Simulation summary

PBE predicts that a (100)-oriented surface of tetragonal CoGa3 (space group P4_2/mnm) (15.7 Å film) has an average nearest-neighbour interatomic distance of 2.377 Å, a slab thickness d between the centres of the outermost atoms of 14.66 Å and a minimum interatomic distance of 2.309 Å. PBE predicts that rhombohedral YInP2 (space group R-3m) (remark: without LO-TO splitting) has an ω_max(Γ) of 287 cm-1. PBEsol predicts that orthorhombic ZrWO4 (space group F222) has a mean atomic volume of 12.5 Å³/atom. rSCAN predicts that a neutral missing gallium atom in α-gallia (40-atom cell) has a M_tot per cell of 3 μB and a maximum atom-resolved spin moment of 0.470 μB.